* AlCuN₂Ti₄ in P6̄m2, hexagonal: DFT (r2SCAN) mean density of states in a window of roughly ±0.2 eV centred on E_F 0.503 states/eV per atom
* TaTi₃ in I4/mmm, tetragonal: TM mean density of states in a window of roughly ±0.2 eV centred on E_F 1.548 states/eV per atom, ⟨v_F⟩ 2.966 10⁵ m/s
* AlCu₄Mg₃ in P4/mmm, tetragonal: optB86b-vdW mean density of states in a window of roughly ±0.2 eV centred on E_F 0.273 states/eV per atom
* VPt in P4/mmm, -2% biaxial strain in the (001) plane: DFT-PBEsol mean density of states in a window of roughly ±0.2 eV centred on E_F 0.660 states/eV per atom, ⟨v_F⟩ 4.932 10⁵ m/s, total energy per atom referenced to zero strain 19.84 meV/atom, average in-plane normal stress (+ tensile, − compressive) -11.97 GPa
* CuIn₃Ni in P3m1, trigonal: DFT-PBEsol mean density of states in a window of roughly ±0.2 eV centred on E_F 0.218 states/eV per atom, G_Hill 42.15 GPa, E_VRH 110.4 GPa, elastic constant C11 138.7 GPa, elastic constant C12 81.71 GPa, elastic constant C13 55.85 GPa
* AuBa₂Sb in P4/mmm, tetragonal: HISS+SOC mean density of states in a window of roughly ±0.2 eV centred on E_F 0.242 states/eV per atom, ⟨v_F⟩ 6.236 10⁵ m/s
* NbSi₂Ta₂ in P4/mbm, tetragonal: HISS mean density of states in a window of roughly ±0.2 eV centred on E_F 0.418 states/eV per atom
* L12 GaPt₃: sX-LDA mean density of states in a window of roughly ±0.2 eV centred on E_F 0.520 states/eV per atom
* AlMg₂Pd in P6₃/mmc, hexagonal: optB88-vdW mean density of states in a window of roughly ±0.2 eV centred on E_F 0.322 states/eV per atom
* W2NbRu2Cu in P4mm: DFT (r2SCAN) mean density of states in a window of roughly ±0.2 eV centred on E_F 0.929 states/eV per atom, intraband plasma frequency ω_p (isotropic average) 6.379 eV, basal-plane Drude plasma energy ħω_p 7.158 eV, (ρλ)_avg over directions 6.561 10⁻¹⁶ Ω m², ρ_0λ within the basal plane 5.059 10⁻¹⁶ Ω m²
* TaRuPtPd in Pmmm: hybrid DFT (HSE06) mean density of states in a window of roughly ±0.2 eV centred on E_F 0.519 states/eV per atom, ⟨v_F⟩ 4.306 10⁵ m/s
* HfMgSc in P4/nmm, tetragonal: r2SCAN+rVV10 mean density of states in a window of roughly ±0.2 eV centred on E_F 0.865 states/eV per atom